crystal; symmetry; theory; lightness (L*); a*; CIE 1976 b* coordinate; chroma in the CIE L*a*b* colour space
cubic SrCaMg₄; F4̄3m, No. 216; DFT-r2SCAN; 91; -2; 21; 21
ScRe2O6; P21/c; DFT-r2SCAN; 55; 26; 16; 30